DFT results

At the DFT-PBE level, HCdOBr (P63mc) (remark: doubtful: it includes the strain energy of another functional's geometry) shows a heat of formation of -1.01 eV atom⁻¹. According to DFT-PBEsol, CuAuAgIn (P4/mmm) (m/n superlattice, m = 1, n = 1) has a heat of formation of -0.07 eV atom⁻¹. At the LAK level, cubic CsSnBr3 (remark: doubtful: it includes the strain energy of another functional's geometry) shows a heat of formation of -1.48 eV atom⁻¹. According to HSE06@PBE, LaYO3 (P3m1) (m/n superlattice, m = 3, n = 3) has a calculated bandgap of 5.88 eV. According to DFT-PBEsol, KSnSb (P63mc) has a C44 of 13.71 GPa, a Poisson's ratio ν_H in the Hill approximation of 0.254, a longitudinal wave velocity of the polycrystalline aggregate of 3.077 km/s, a transverse elastic wave velocity in the polycrystal of 1.766 km/s and a Θ_D (elastic) of 177.2 K. At the vdW-DF-cx level, Zr4CN3 (C2/m) shows a heat of formation of -1.95 eV atom⁻¹. According to DFT-PBEsol, TcNi (P4/nmm) (m/n superlattice, m = 2, n = 2) has an electronic DOS in a window of about ±0.4 eV centered on the Fermi energy of 1.281 states/eV per atom. According to DFT-HSE06, a nanosheet of WSSe (bilayer, one layer rotated by 180°, S at the hollow site) has a calculated bandgap of 1.63 eV. According to DFT-r2SCAN, Zn4TeSeS2 (Pm) (m/n superlattice, m = 2, n = 2) has an average distance from Se to its 4 nearest neighbors of 2.452 Å and an average distance from Te to its 4 nearest neighbors of 2.585 Å. According to PBE+D3(BJ), a nanosheet of BiSbSTe2 (remark: doubtful) has a conduction band minimum below the vacuum level of 4.82 eV. According to SCAN, a sheet of GeC has a conduction band minimum below the vacuum level of 2.77 eV. According to DFT-PBE, ScHgInC2 (P-4m2) has a density ρ of 7.202 g/cm^3, an average nearest-neighbor distance of 2.420 Å, an a-axis lattice constant of 3.961 Å, a c-axis lattice parameter of 5.649 Å and an average distance from Hg to its 10 nearest neighbors of 2.687 Å. At the LAK level, CdHgAs4 (F222) (1 + 1 superlattice) (remark: doubtful: it includes the strain energy of another functional's geometry) shows a heat of formation of 0.03 eV atom⁻¹. According to DFT (LDA), a nanosheet of HfTe2 has an electronic DOS in a window of about ±0.2 eV centered on the Fermi energy of 0.295 states/eV per atom. At the DFT-r2SCAN level, InAl3As2P2 (Amm2) (m/n superlattice, m = 3, n = 3) shows a directional harmonic mean hole mass ⟨1/m_h*⟩⁻¹ of 0.304 m0. At the HSE06@PBE level, A-type Y2O3 (P-3m1) shows a calculated bandgap of 5.96 eV. Experiment gives Y2O3 (cubic, Ia-3) a band gap of 5.6 eV. According to DFT-PBE, In2Al2AsPSb2 (Pmm2) (m/n superlattice, m = 2, n = 2) has a density ρ of 4.564 g/cm^3, an average nearest-neighbor distance of 2.584 Å, an a-axis lattice constant of 4.301 Å, a b-axis lattice constant of 4.362 Å, a c-axis lattice parameter of 24.55 Å and an average distance from As to its 4 nearest neighbors of 2.610 Å. According to WC, Ni2MnFe (P-6m2) (m/n superlattice, m = 1, n = 1) (remark: doubtful: it includes the strain energy of another functional's geometry) has a heat of formation of 0.04 eV atom⁻¹. At the DFT-PBEsol level, YAl2Si2 (P-3m1) shows an electronic DOS in a window of about ±0.4 eV centered on the Fermi energy of 0.301 states/eV per atom. At the SCAN level, TaWCN (P3m1) (m/n superlattice, m = 3, n = 3) shows an electronic DOS in a window of about ±0.4 eV centered on the Fermi energy of 0.368 states/eV per atom. At the DFT-r2SCAN level, HfTiNb2N4 (P2/m) shows an average distance from Nb to its 6 nearest neighbors of 2.237 Å. At the PET-MAD-S 1.6 (machine-learned potential) level, cubic BaCl2 (Fm-3m) shows a heat of formation of -2.98 eV atom⁻¹. Experiment gives BaCl2 (α, PbCl2 type, Pnma) a formation enthalpy of -859.4 kJ/mol (298 K). At the PET-OMAD-S (machine-learned potential) level, HfTiNbN3 (P3m1) shows a heat of formation of -1.69 eV atom⁻¹. At the SCAN level, ordered In0.5Al0.5Sb (R3m) (remark: doubtful: it includes the strain energy of another functional's geometry) shows a heat of formation of -0.18 eV atom⁻¹. At the r2SCAN+rVV10 level, VMoSSeTe2 (P3m1) (2 + 2 superlattice) (remark: doubtful: it includes the strain energy of another functional's geometry) shows a heat of formation of -0.60 eV atom⁻¹. At the DFT-PBEsol level, BaSrZrTiO6 (Pmm2) (m/n superlattice, m = 2, n = 2) (remark: doubtful) shows a directional harmonic mean hole mass ⟨1/m_h*⟩⁻¹ of 1.409 m0. According to PET-OMAD-S (machine-learned potential), TaAsP (P4/mmm) (1 + 1 superlattice) has a bulk modulus B of 160 GPa. At the MACE-MPA-0 (machine-learned potential) level, Ni2SnBi (P-6m2) (1 + 1 superlattice) shows a bulk modulus B of 89 GPa. According to PET-OMat-S (machine-learned potential), BaPtAl (P-6m2) has a heat of formation of -0.73 eV atom⁻¹. According to r2SCAN+rVV10, MoGeSi (I4mm) has an electronic DOS in a window of about ±0.4 eV centered on the Fermi energy of 0.129 states/eV per atom. According to DFT-PBEsol, Li2Ag3Au3 (P-3m1) (2 + 2 superlattice) has a volume per atom of 15.9 A^3/atom. According to MACE-MPA-0 (machine-learned potential), Hf3Zr3C2N2 (R3) (m/n superlattice, m = 2, n = 2) has a volume per atom of 14.7 A^3/atom.